{"compound": "isoferroplatinum (FePt3)", "lab value": "ordered moment 3.3 μB (Cu3Au type, for Fe, atomically ordered, neutron diffraction)", "method": "LDA", "remark": "not the ground state", "density of states within about 0.2 eV of the Fermi energy [states/eV per atom]": 1.259, "average band velocity magnitude at EF [10⁵ m/s]": 2.904, "spin polarisation in the vicinity of the Fermi level [%]": -38.74, "largest local magnetic moment (spin contribution) [Bohr magnetons]": 2.968}
{"compound": "AgCuSe", "space_group": "P4/nmm, no. 129", "system": "+1% uniaxial strain along [110]", "method": "GGA-PBEsol", "remark": "doubtful", "density of states within about 0.2 eV of the Fermi energy [states/eV per atom]": 0.098}
{"compound": "Pb2FeNbO6", "space_group": "Pmm2", "system": "on the lattice of Ba2FeNbO6", "lab value": "unstrained PbFe0.5Nb0.5O3 (alloy, rhombohedral perovskite, R3): ordered moment 2.55 μB (polycrystal, for Fe, 4.2 K, neutron diffraction)", "method": "r²SCAN", "density of states within about 0.2 eV of the Fermi energy [states/eV per atom]": 0.083, "spin polarisation in the vicinity of the Fermi level [%]": -47.47, "largest local magnetic moment (spin contribution) [Bohr magnetons]": 4.063}
{"compound": "IrLa2Sn4", "space_group": "Amm2, no. 38", "method": "GGA-PBEsol", "density of states within about 0.2 eV of the Fermi energy [states/eV per atom]": 0.563}